We ran r²SCAN on Si at the Σ9 symmetric tilt boundary with GB plane (114) and tilt axis [1-10] in bcc Mo (site of lowest segregation energy, one solute atom per 0.84 nm²) and found that its shortest Si–Mo interatomic distance involving the solute is 2.54 Å, its QTAIM charge of the Si solute is -0.72 e and its silicon solute atomic volume from Voronoi analysis is 14.2 Å3. When Si at the coincidence interface of Mo(110) with TiN(001) (most stable site, one solute atom per 0.84 nm², matched at 12:10 surface cells, rotated by 26.2°, TiN strained by -1.9% and -4.1%) is calculated with r²SCAN (remark: an idealized interface, with no sites tried inside the TiN), the shortest Si–Mo interatomic distance involving the solute is 2.43 Å, the shortest Si–Ti interatomic distance involving the solute is 2.54 Å, the QTAIM charge of the Si solute is -0.84 e and the silicon solute atomic volume from Voronoi analysis is 12.7 Å3.